Crystal, Case, Method, Remark, Total charge on the outer waters from IAO population analysis [e]
aqueous [Ni(HO2)(OH)(H2O)4] complex, "octahedral, triplet, ligand bound by 1 O, protonated at O; ligand, in any protonation state: peroxide", ωB97M-V/SMD//B3LYP-D4 with 12 explicit outer waters, -, -0.05
aqueous [Ga(C2H3N3)(H2O)5]³⁺, "octahedral, singlet, ligand bound by 1 ring N, protonated at ring N; ligand, in any protonation state: 1,2,3-triazole", ωB97M-V/SMD//B3LYP-D4 with 12 explicit outer waters, -, 0.89
dication [Sc(C2H5NO2)(OH)(H2O)4]²⁺ in water, "pentagonal bipyramidal, singlet, ligand bound by 2 carboxyl O, protonated at amine N; ligand, in any protonation state: glycinate", ωB97M-V/SMD//B3LYP-D4 with 12 explicit outer waters, -, 0.60
dication [Ga(C3H7NO2)(OH)(H2O)4]²⁺ in water, "octahedral, singlet, ligand bound by 1 carboxyl O, protonated at amine N; ligand, in any protonation state: β-alaninate", ωB97M-V/SMD//B3LYP-D4 with 12 explicit outer waters, -, 0.51
aqueous [Sb(C2H4NO2)(OH)2(H2O)], "roughly square pyramidal, singlet, ligand bound by 1 amine N and 1 carboxyl O; ligand, in any protonation state: glycinate", ωB97M-V/SMD//B3LYP-D4 with 12 explicit outer waters, a species may have a lower form, -0.10
aqueous [Zn(C2HO4)(H2O)4]⁺ ion, "octahedral, singlet, ligand bound by 2 carboxyl O, protonated at carboxyl O; ligand, in any protonation state: oxalate", ωB97M-V/SMD//B3LYP-D4 with 12 explicit outer waters, -, 0.44
aqueous [Ru(NH3)2(OH)(H2O)3]⁺ ion, "octahedral, S = 0", ωB97M-V/SMD//B3LYP-D4 with 12 explicit outer waters, -, 0.05
[CoCl4(H2O)2]⁻(aq), "octahedral, S = 0", ωB97M-V/SMD//B3LYP-D4 with 12 explicit outer waters, "a closed shell was kept, though an open one is lower", -0.02